Computed values

crystal & space group & case & theory & remark & result \\
\hline
ordered Sc$_{0.5}$Al$_{0.5}$N & No. 26 & Al-site Hg, on 1 of 8 sublattice sites & DD-RSH-CAM & - & calculated widest gap in the density of states around E$_{F}$ 1.955 eV; calculated gap between the highest occupied and lowest unoccupied levels 0.693 eV; total magnetization of the cell 1 μB; maximum local spin moment 0.325 μB \\
RhNb$_{5}$Ta$_{2}$ & No. 139 & - & SCAN+rVV10 & - & N(E) within ~0.4 eV of E$_{F}$ 0.792 states/eV per atom \\
Sc$_{5}$CNCl$_{7}$ & No. 1 & near configuration & DFT-r2SCAN & - & a-axis length 7.087 Å; unit cell dimension b 9.121 Å; unit-cell parameter c 9.512 Å; d$_{min}$(N–N) 2.716 Å \\
CdSiSb$_{2}$ & - & (110) surface slab, approximately 9 Å thick, indexed in the ordered unit cell, with P on the outermost Sb sites & SG4 & - & E$_{vac}$ − E$_{CBM}$ 4.36 eV \\
Al$_{5}$InSb$_{6}$ & No. 156 & neutral vacancy on the Al sublattice (site 1 of 5), simulation box of 48 atoms & DFT-r2SCAN & - & maximum local spin moment 0.251 μB \\
AlZr$_{6}$Te$_{2}$ & No. 157 & - & DFT-r2SCAN & - & N(E) within ~0.4 eV of E$_{F}$ 0.729 states/eV per atom \\
Sc2ZrGa2 & P4/mbm & (100) surface, 11.4 Å film & DFT-HSE06 & doubtful: it includes the strain energy of another functional's geometry & surface energy 1.69 J m-2 \\
CuNi$_{9}$Nb$_{2}$ & No. 123 & Cu-site Au, on 1 of 4 sublattice sites & DFT (LDA) & doubtful: it includes the strain energy of another functional's geometry & substitution energy 0.24 eV \\
Ir$_{5}$NbTa$_{3}$ & No. 44 & - & TM & - & calculated energy gap 0.00 eV \\
pyrochlore Ir$_{2}$La$_{2}$O$_{7}$ & - & O-site F (next to 4 La), on 1 of 28 sublattice sites & DFT-PBEsol & - & substitution energy 0.02 eV \\
SbTeBr & No. 12 & Te-site Bi, on 1 of 12 sublattice sites & M11 & - & calculated widest gap in the density of states around E$_{F}$ 1.855 eV; calculated gap between the highest occupied and lowest unoccupied levels 0.000 eV \\
NbKO$_{3}$ & No. 99 & Nb-site Ge, on 1 of 8 sublattice sites & optB88-vdW & doubtful & total magnetization of the cell 0.115 μB; maximum local spin moment 0.021 μB \\
GaPdSc(11-20) surface & No. 187 & 13.1 Å thick film & DFT-HSE06 & - & N(E) within ~0.2 eV of E$_{F}$ 0.455 states/eV per atom \\
Nb$_{2}$O$_{3}$(110) surface & No. 15 & 8.8 Å thick film & DFT-HSE06 & doubtful: it includes the strain energy of another functional's geometry & surface energy 1.84 J m-2 \\
FePt3Ni4 & Immm & (010) surface, 5.6 Å film & DFT (LDA) & - & vacuum work function 5.21 eV \\
Zn$_{2}$CaRb$_{2}$S$_{4}$ & No. 12 & neutral vacancy on the S sublattice (3-fold site), simulation box of 36 atoms & evGW0@r2SCAN & - & calculated widest gap in the density of states around E$_{F}$ 3.395 eV; calculated gap between the highest occupied and lowest unoccupied levels 3.395 eV \\